Computed values

formula, symmetry, theory, result
monoclinic Na2PSeS2, "C2/m, No. 12", r2SCAN shifted to the HSE06 gap, refractive index at 589 nm (at 27° from c) 2.06; refractive index at 589 nm (along b) 2.22; refractive index at 589 nm (at 12° from a) 2.22
monoclinic KPaGeO5, "C2/c, No. 15", r2SCAN shifted to the HSE06 gap, refractive index at 589 nm (at 14° from a) 1.78; refractive index at 589 nm (along b) 1.80; refractive index at 589 nm (at 11° from c) 1.84
monoclinic Zn2CrF6, "P21/c, No. 14", r2SCAN+U shifted to the HSE06 gap, refractive index at 589 nm (along b) 1.52; refractive index at 589 nm (at 13° from c) 1.54; refractive index at 589 nm (at 42° from a) 1.56
Rb2RuBr4Cl2, C2/m, r2SCAN+rVV10 shifted to the HSE06 gap, refractive index at 589 nm (along b) 2.17; refractive index at 589 nm (at 38° from a) 2.22; refractive index at 589 nm (at 28° from c) 2.39
rhombohedral InCl3, "R-3, No. 148", r2SCAN+rVV10 shifted to the HSE06 gap, refractive index at 589 nm (across c) 1.87; refractive index at 589 nm (along c) 1.85
trigonal RbCaBiCl6, "P-31c, No. 163", r2SCAN+rVV10 shifted to the HSE06 gap, refractive index at 589 nm (across c) 1.82; refractive index at 589 nm (along c) 1.79
GaUI4, C2/m, r2SCAN+rVV10 shifted to the HSE06 gap, refractive index at 589 nm (along b) 2.17; refractive index at 589 nm (nearly perpendicular to the bc plane) 2.18; refractive index at 589 nm (at 3° from c) 2.37
monoclinic Li2TiOS2, "P21/c, No. 14", r2SCAN shifted to the HSE06 gap, refractive index at 589 nm (along c) 2.18; refractive index at 589 nm (along b) 2.33; refractive index at 589 nm (perpendicular to the bc plane) 2.56